MS0 run on orthorhombic InCa₅Si₂ (Fmmm), Ca(In) (q = 0) center, 32-atom cell, μi = μi(pure element) (remark: doubtful: it includes the strain energy of another functional's geometry) finished: E_form = 2.50 eV